antifluorite magnesium germanide [No. 225], start: HSE06 by G₀W₀@HSE06 -> lowest direct HSE06+G0W0 bandgap 1.96 eV, excess of the smallest direct quasiparticle bandgap over the fundamental one in one-shot GW from HSE06 1.14 eV [experiment: smallest direct gap = 1.64 eV]
orthorhombic CdCsTbTe3 [No. 63] by HSE06+D3 (remark: 4f levels left out) -> computed minimum direct band gap 2.15 eV, computed fundamental gap including spin–orbit effects 1.78 eV
trigonal Bi4CdSe7 [No. 164] by HSE06+D3 -> computed minimum direct band gap 0.68 eV, computed fundamental gap including spin–orbit effects 0.00 eV, theoretical density 7.88 g/cm^3, energy relative to the most stable decomposition products 0 meV/atom
tetragonal Mg8Tl(110) slab [No. 139] by r2SCAN -> E_surf 0.74 J/m^2
orthorhombic Cd4OS3(110) slab [No. 31] by HSE06, as a correction to r2SCAN+rVV10 (remark: about 0.4 eV less on a face of like energy) -> ionisation energy calculated with HSE06 6.83 eV, electron affinity χ of the lowest-energy surface calculated with HSE06 4.99 eV
Cs3NaAu3 [C2/m] by r2SCAN -> computed bandgap energy 0.00 eV
orthorhombic PdSiTi [No. 62] by r2SCAN -> bulk modulus K 179 GPa
tetragonal Fe2Ni3 [No. 123] by r2SCAN -> magnetic moment 1.58 μB/atom [experiment: Fe0.4Ni0.6 (alloy, Fm-3m): saturation moment per atom = 1.45 μB]